DFT results

Compound; Symmetry; Case; Method; Remark; Electron effective mass [mₑ]; expt.
C6H12N2S4; #2; -; HSE06+D3(BJ); -; 0.62; -
C16H4Br4N4; #2; under biaxial strain of +1.2% in the (100) plane; r²SCAN+D3(BJ); doubtful; 2.70; -
C6H8N10O10; #2; -; HISS; -; 4.18; -
CdBeGeO4; #82; -; r²SCAN+D3(BJ); -; 0.33; -
orthorhombic lead(II) oxide; -; P = 3 GPa; r²SCAN+rVV10; -; 0.28; -
Ga2SrP2; #194; -; r2SCAN; -; 0.33; -
MgCd3S2Te2; #25; under biaxial strain of +0.8% in the (100) plane; MS2; -; 0.14; -
Al3ScBa2O8; #143; -; r2SCAN; -; 0.48; -
BeCN2; #122; under biaxial strain of +0.75% in the (001) plane; GLLB-SC; doubtful: the differences between the cells may be largely numerical noise or rounding; 0.95; -
Mg2CaP2; #139; -; LDA; doubtful; 0.28; -
HgSrS2O8; #148; -; r2SCAN; -; 0.90; -
Ga2SeSTe; Cc; +4.5% shear strain between [010] and [001]; PBEsol; doubtful; 0.34; -
Na2InBiI6; R3; +0.5% biaxial strain in the (0001) plane; HSE06; doubtful: the k-points may have missed a band edge, or a crossing of bands; 0.80; -
C9H7N3; #2; -; rVV10; -; 1.65; -
CsGaBr6; P1; -; EV93; doubtful; 3.14; -
ZrY2CaO6; #146; +4.5% [0001]/[11-20] shear strain; HSE06; -; 0.61; -
MnPbC2O6; #166; -; r2SCAN; -; 0.72; -
vanadium(V) oxide; #2; -; rev-vdW-DF2; doubtful; 2.60; -
octasulfur monoxide; #29; P = 2 GPa; rev-vdW-DF2; -; 2.34; -
C5H8O3S2; #14; P = 1 GPa; r²SCAN+D3(BJ); -; 2.01; -
Sn2ZnMgO6; #146; -; PBEsol; -; 0.24; -
C12H4F4Cl2O2; #2; -; HSE06+D3; -; 2.87; -
C6H6In2Br2Se4; #2; P = 1 GPa; rVV10; -; 0.74; -
nickel orthosilicate; #227; uniaxial strain ∥ [111]: -1.5%; mBJ; -; 1.90; -
lithium oxide; #136; -; MN15-L; -; 0.59; -
C17H10N5O8Se4; P-1; -; HSE12s; doubtful; 6.14; -
Sn4PtNiFe2Ta4; #82; -; AM05; -; 0.78; -
lead(II,IV) oxide; #55; P = 9 GPa; HSE06; doubtful; 0.44; -
In4Rb4As3P; #1; -; r2SCAN; -; 0.22; -
FeAcNaH6; #156; -; PBEsol; -; 0.88; -
BiCa2I; #166; using the Sr2BiI cell parameters; r2SCAN; -; 0.20; -
C; C2/m; +1% uniaxial strain along [100]; HSE06; -; 0.43; unstrained C (diamond, Fd-3m): electron mass 0.386 m_e (single crystal, conductivity, time-resolved cyclotron resonance)